- amorphous In-Ga-Zn oxide (In:Ga:Zn = 3:1:2), Zn atom (neighbours O at 1.83, 1.89 and 2.00 Å; H at 1.69 Å; nearest metal Zn at 2.65 Å; 1.69 Å from the defect) at an O vacancy holding two H (charge +1; as two H on metals; the missing O was bonded to 2 In, 1 Ga and 1 Zn; nearest metals In at 2.1 Å, In at 2.1 Å, Ga at 2.3 Å, Zn at 2.8 Å and Ga at 3.3 Å): LAK on r²SCAN geometries (remark: a learned potential made the glass; the isotropic part lacks core polarization; this form is never the stable one in HSE06) contact hyperfine coupling to the Zn-67 nucleus -68.2 MHz, smallest-magnitude principal value of the ⁶⁷Zn hyperfine tensor -48.4 MHz, ⁶⁷Zn HFC tensor principal value of intermediate magnitude -65.2 MHz, ⁶⁷Zn hyperfine tensor eigenvalue of greatest magnitude -91.0 MHz
- a-Ga-Zn-O (cation ratio Ga:Zn = 1:1), Zn atom (neighbours O at 1.93, 2.10 and 2.11 Å; H at 1.58 Å; nearest metal Ga at 2.84 Å; 1.58 Å from the defect) at an O vacancy holding one H (charge 0; as H on metal; the missing O was bonded to 1 Ga and 2 Zn; nearest metals Zn at 1.5 Å, Zn at 2.1 Å, Ga at 2.7 Å, Ga at 3.0 Å and Ga at 3.4 Å): HSE06 on r²SCAN geometries (remark: not checked against measurements; a learned potential made the glass; the isotropic part lacks core polarization; this form is never the stable one in HSE06) contact hyperfine coupling to the Zn-67 nucleus 5.3 MHz, smallest-magnitude principal value of the ⁶⁷Zn hyperfine tensor 5.1 MHz, ⁶⁷Zn HFC tensor principal value of intermediate magnitude 5.1 MHz, ⁶⁷Zn hyperfine tensor eigenvalue of greatest magnitude 5.7 MHz
- a-InGaZnO₄ model prepared by cooling at 270 K/ps, Zn atom (neighbours O at 1.94, 1.95, 2.05, 2.18 and 2.36 Å; nearest metal Zn at 2.74 Å; 4.52 Å from the defect) at interstitial H (charge 0; as H on metal; nearest metals Zn at 1.7 Å, Zn at 1.7 Å, Zn at 2.6 Å, Zn at 2.7 Å and Zn at 3.0 Å): r2SCAN (remark: a learned potential made the glass; the isotropic part lacks core polarization; this form is never the stable one in HSE06) contact hyperfine coupling to the Zn-67 nucleus -12.6 MHz, smallest-magnitude principal value of the ⁶⁷Zn hyperfine tensor -8.3 MHz, ⁶⁷Zn HFC tensor principal value of intermediate magnitude -12.3 MHz, ⁶⁷Zn hyperfine tensor eigenvalue of greatest magnitude -17.1 MHz
- amorphous 2:1:3 indium-gallium-zinc oxide, Zn atom (neighbours O at 1.92, 1.98, 2.01 and 2.04 Å; H at 1.70 Å; nearest metal Ga at 3.03 Å; 1.7 Å from the defect) at interstitial H (charge 0; as H on metal; nearest metals Zn at 1.7 Å, In at 2.0 Å, Zn at 2.8 Å, Zn at 2.9 Å and Zn at 3.0 Å): LAK on r²SCAN geometries (remark: a learned potential made the glass; the structure isn't a minimum in HSE06; the isotropic part lacks core polarization; this form is never the stable one in HSE06) contact hyperfine coupling to the Zn-67 nucleus -58.8 MHz, smallest-magnitude principal value of the ⁶⁷Zn hyperfine tensor -39.6 MHz, ⁶⁷Zn HFC tensor principal value of intermediate magnitude -61.4 MHz, ⁶⁷Zn hyperfine tensor eigenvalue of greatest magnitude -75.3 MHz